First-principles data

* Pb4SeTeS2 (No. 65): SevenNet-0 (machine-learned potential) (remark: doubtful: the cell and its end members may not have kept one structure) formation energy referenced to the Cmmm phases of Pb4SeTe3 and Pb4SeS3 34.24 meV/atom